- BaIPb, nanosheet: SOGGA (remark: doubtful) E_vac − E_F 4.5 eV
- Ta3Mo2 (I4/mmm), (110) surface, 9.1 Å film: DFT-r2SCAN E_vac − E_F 4.7 eV